First-principles data

We ran DFT-PBEsol on a neutral In-on-Sc antisite (site 2 of 2) in Sc3InN4 (I4/mmm) (32-atom cell, from the pure elements) and found that its formation energy is 4.70 eV.

We ran DFT-PBEsol on a neutral N vacancy (site 2 of 3) in ordered Sc0.8In0.2N (Immm) (vs. pure elements, 30 atoms/cell) (remark: doubtful: it includes the strain energy of another functional's geometry) and found that its formation energy is 2.92 eV.

When a neutral W-on-Ti antisite defect in Ti-W compound TiW2 (Cmmm) (36-atom supercell, W-rich conditions) is calculated with PET-OMat-S (machine-learned potential), the formation energy is -0.39 eV.

We ran DFT (LDA) on a neutral Mo-on-Al antisite defect (next to 8 Al, 1 Mo and 3 Ti) in Ti-Mo-Al compound TiMoAl6 (C2/m) (vs. pure elements, 24 atoms/cell) (remark: doubtful: it includes the strain energy of another functional's geometry) and found that its formation energy is 1.32 eV.